Calculated properties

Crystal & Space group & System & Functional & Remark & Result \\
\hline
Cd2GeAs4 & Pnma & Al substituting for As (3-fold site), 1 in 16 & HSE06 & - & calculated largest Eg near the Fermi energy 0.622 eV; calculated electronic gap between occupied and empty levels 0.622 eV \\
tetragonal In12AgMg3 & P4/mmm, no. 123 & neutral vacant indium site (site 1 of 5), 32-atom cell & HSE06 & - & density of states within about 0.4 eV of the Fermi energy 0.391 states/eV per atom \\
triclinic Ga2CuAgTe3Se & P1, no. 1 & - & HSE06 & - & calculated energy band gap 1.21 eV \\
tetragonal In3HfSc2 & P4/mmm, no. 123 & (101) slab, 9.2 Å film & r2SCAN & - & mean NN distance 3.040 angstrom; z_max − z_min of the slab's atomic positions 8.083 angstrom; shortest interatomic distance 2.998 angstrom \\
trigonal Ga6P5As & P31m, no. 157 & (10-10) slab, 5.8 Å film & SOGGA & - & E_vac − E_VBM 5.54 eV \\
cubic CoMnVSi & F-43m, no. 216 & (110) slab, 4.0 Å film & LDA+SOC & doubtful & work function 4.90 eV \\
cubic MnTlCs2Cl6 & Fm-3m, no. 225 & (110) slab, 7.5 Å film & PBEsol & - & conduction band minimum below the vacuum level 5.21 eV \\
monoclinic V2Co2O7 & C2/m, no. 12 & (010) slab, 4.2 Å film & HSE06 & - & maximum local spin moment 2.609 Bohr magnetons \\
La5Ag2Sn & I4/mcm & neutral Sn vacancy, 32-atom cell & r2SCAN & - & density of states within about 0.4 eV of the Fermi energy 1.172 states/eV per atom \\
monoclinic AlIn3N3As & Pm, no. 6 & phosphorus atom occupying an arsenic lattice site, 1 in 4 & HSE06 & doubtful: the cells may differ in a second way, such as a distortion that only some of them made, so their differences needn't come from the stated change & energy of substitution -0.56 eV \\
monoclinic WV2Si5Ge & C2, no. 5 & - & HSE06 & - & average volume per atom 13.0 Å³/atom \\
monoclinic Ta2ScYO8 & P2, no. 3 & - & HSE06 & - & average volume per atom 12.2 Å³/atom \\
rhombohedral VSr3PO8 & R3m, no. 160 & - & optB88-vdW & doubtful: it includes the strain energy of another functional's geometry & ΔEf -3.22 eV atom⁻¹ \\
orthorhombic WZrMn2O8 & Cmmm, no. 65 & (100) slab, 9.7 Å film & PBEsol+DMFT & not the ground state & largest long-lived d-shell local moment in the paramagnetic state 4.747 Bohr magnetons; maximum equal-time d-shell moment 4.774 Bohr magnetons \\
hexagonal AlGa2Y6 & P-62m, no. 189 & (10-10) slab, 13.5 Å film & BEEF-vdW & doubtful: it includes the strain energy of another functional's geometry & surface energy γ 1.01 J/m2 \\
TaNb2 & - & (001) film, about 10 Å thick, with V for the outermost Nb & PBEsol & - & calculated energy band gap 0.00 eV \\
Li2BrI & Cm & (010) surface, 4.3 Å film & HSE06 & - & mean NN distance 2.484 angstrom; z_max − z_min of the slab's atomic positions 3.179 angstrom; shortest interatomic distance 2.420 angstrom \\
Sr2Pt3PdAl4 & P-4m2 & neutral Sr vacancy, 30-atom cell, from the pure elements & HSE06 & doubtful: it includes the strain energy of another functional's geometry & formation energy E_f 3.11 eV \\
orthorhombic PtTiSi2 & Pmn2_1, no. 31 & (100) slab, 8.0 Å film & PBEsol & - & work function 4.45 eV \\
tetragonal In3PtSc4 & P4/mmm, no. 123 & (110) slab, 6.8 Å film & r2SCAN & - & surface energy γ 1.08 J/m2 \\
monoclinic Ba4GeTeI2 & P2/m, no. 10 & silicon atom occupying a germanium lattice site, 1 in 4 & HSE06 & doubtful: it includes the strain energy of another functional's geometry & energy of substitution 0.55 eV \\
hexagonal Hf2Se & P6_3/mmc, no. 194 & - & r2SCAN+SOC & - & density of states within about 0.2 eV of the Fermi energy 0.378 states/eV per atom \\
Pb3STe2 & C2/m & - & rVV10 & - & calculated energy band gap 0.44 eV \\
monoclinic Al2CaSiO6 & Cc, no. 9 & cadmium atom occupying an aluminum lattice site (4-fold site), 1 in 8 & MS0 & - & total spin moment per cell 0.999 Bohr magnetons; maximum local spin moment 0.583 Bohr magnetons \\